Calculations on In(Ta) (site 1 of 2) in 4H(b)-tantalum(IV) selenide (sublattice concentration 1/16) with DFT-LDA (remark: doubtful: the cells may differ in a second way, such as a distortion that only some of them made, so their differences needn't come from the stated change) yield a density of states within about 0.4 eV of the Fermi level of 0.532 states/eV per atom.

With r2SCAN meta-GGA, we obtain for Co(Au) in gold [Im-3m] (x_Co = 6.25%) a lattice constant a of 3.260 Å, a mean distance from the doped site to its 8 nearest neighbours of 2.756 Å and a change in volume per atom of -1.762 %.

Calculations on the (1 0 0) facet of CoNiPd [C2/m] (15.9 Å thick film) with DFT (PBEsol) yield a magnetic moment of 0.96 μB/atom.

Calculations on H(O) (2-fold site) in silver aluminium oxide [Pna2_1] (sublattice concentration 1/16) with MACE-MPA-0+D3(BJ) (machine-learned potential) yield a substitution energy of 4.34 eV.

Calculations on the (1 0 0) facet of ordered In0.2Ga0.8P0.8Sb0.2 [Imm2] (6.0 Å thick film) with DFT (PBEsol) yield an electron affinity of 4.84 eV.

With r2SCAN+SOC, we obtain for Zn(Ag) in AgCuSi2Sr [I-4m2] (sublattice concentration 1/5) a density of states within about 0.4 eV of the Fermi level of 0.294 states/eV per atom.

Calculations on the (0 1 0) facet of BiO8Sc2W [Cmmm] (3.4 Å thick film) with DFT (PBEsol) (remark: doubtful) yield a work function of 5.70 eV.

Calculations on the (100) surface of Rb2N3I [P4/mbm] (9.3 Å film) with DFT (PBEsol) yield an electron affinity of 1.38 eV.